low-density a-InGaZnO4 (ρ = 4.75 g/cm³), In atom (neighbours O at 2.07, 2.09, 2.09, 2.11 and 2.26 Å; nearest metal Ga at 3.34 Å; 2.65 Å from the defect) at interstitial H (charge +1; as a hydroxyl; nearest metals In at 2.5 Å, In at 2.5 Å, Zn at 2.6 Å, In at 2.7 Å and In at 2.7 Å)
functional: HSE06 ΔSCF on r2SCAN geometries
remark: not checked against measurements; a learned potential made the glass; without the cell's charged background, about 0.2 eV higher per unit of positive charge
indium 3d core-level binding energy minus its mean value in the film without defects: 0.21 eV